Within DFT-r2SCAN, HfVO4 in P21/c is found to have a net spin moment of 0.2 μ_B/atom.
SnMoN₂Br₂ in P6̄m2 was studied in WC (remark: doubtful), where its net spin moment equals 0.2 μ_B/atom.
Within DFT-PBE, Ni3TeO6-type ScMn₂SbO₆ (remark: not the ground state) is found to have a net spin moment of 1.0 μ_B/atom.
Within WC, Fe₃NiB₄ in Pm is found to have a net spin moment of 0.3 μ_B/atom.
Within DFT-PBE, Sr₃FeWO₇ in I4mm (+5.4% shear strain between [001] and [110]) is found to have a net spin moment of 0.3 μ_B/atom.
Within DFT (LDA), NaMnAs in P4/nmm is found to have a net spin moment of 0.0 μ_B/atom.
Within DFT-PBE, MnTe₂ in Pa3̄ is found to have a net spin moment of 1.1 μ_B/atom.
LaCeO₃ in P3m1 (+1.6% biaxial strain in the (0001) plane) was studied in PBEsol+D3(BJ), where its net spin moment equals 0.2 μ_B/atom.
Within DFT-PBEsol, TiBiFe₂O₆ in R3 (-1% biaxial strain in the (0001) plane) is found to have a net spin moment of 0.0 μ_B/atom.
Co2FeIn in Fm-3m (on the lattice of Co2FeAl) was studied in DFT (LDA), where its net spin moment equals 1.3 μ_B/atom.
CoAuRuAl in Pmmm (at 9 GPa) was studied in DFT-PBE, where its net spin moment equals 0.6 μ_B/atom.
Within DFT-r2SCAN, ReSeTe in P6̄m2 is found to have a net spin moment of 0.3 μ_B/atom.
Within PBEsol+U, HgV₂P₄O₁₄ in P1̄ is found to have a net spin moment of 0.2 μ_B/atom.
Within PW91, Mn₃Sn in P6₃/mmc (spins alternating (0001) planes) is found to have a net spin moment of 0.0 μ_B/atom.
RuNi2Si in Fm-3m (on the lattice of RuNi2Ge) was studied in PBE+rVV10L, where its net spin moment equals 0.0 μ_B/atom.
KLaRu2O6 in P4/mmm (+2.4% shear strain between [110] and [001]) was studied in DFT-PBEsol (remark: doubtful), where its net spin moment equals 0.1 μ_B/atom.
Within HSE06@PBE, cubic K₂ReBr₆ (-2% biaxial strain in the (111) plane) (remark: not the ground state) is found to have a net spin moment of 0.3 μ_B/atom.
CsFeAlF₆ in Imma was studied in DFT-r2SCAN, where its net spin moment equals 0.0 μ_B/atom.
Within DFT-PBE, CrGa4 in Immm (remark: not the ground state) is found to have a net spin moment of 0.6 μ_B/atom.
Within DFT-PBE, NaScMn₂O₆ in I4̄2m (remark: not the ground state) is found to have a net spin moment of 0.6 μ_B/atom.
Li2FeTe2 in P-4m2 (-1% biaxial strain in the (001) plane) was studied in DFT-r2SCAN (remark: not the ground state), where its net spin moment equals 0.8 μ_B/atom.
Sc₃Nb₃Ni₁₀B₄ in Amm2 was studied in DFT-PBE, where its net spin moment equals 0.0 μ_B/atom.
Within DFT (LDA), MnFePtNi in P4mm (-1.5% biaxial strain in the (100) plane) is found to have a net spin moment of 0.0 μ_B/atom.
La₂ScFeO₆ in R3̄ (at 20 GPa) was studied in PBE+U, where its net spin moment equals 0.5 μ_B/atom.
Fe6PtAu in P4/mmm (+1.5% uniaxial strain along [110]) was studied in DFT-PBE, where its net spin moment equals 2.1 μ_B/atom.
NiO in R3̄m (+2.4% uniaxial strain along [0001], other dimensions held) was studied in DFT (LDA), where its net spin moment equals 0.0 μ_B/atom.
Within PBE+U, CoFe₂CrO₆ in C2/m is found to have a net spin moment of 0.1 μ_B/atom.
Co3Ge2 in P-6m2 (-0.75% uniaxial strain along [0001]) was studied in DFT (LDA), where its net spin moment equals 0.3 μ_B/atom.
MnCd in Pm3̄m was studied in DFT (LDA) (remark: not the ground state), where its net spin moment equals 1.8 μ_B/atom.
CrCo3Tl2Se4 in P-4m2 (+2.4% shear strain between [110] and [001]) was studied in rev-vdW-DF2 (remark: doubtful), where its net spin moment equals 0.4 μ_B/atom.
LiBiCrO₄ in P4₃22 was studied in PBE+U, where its net spin moment equals 0.3 μ_B/atom.
Within DFT (LDA), VSiO₄ in I4₁md is found to have a net spin moment of 0.2 μ_B/atom.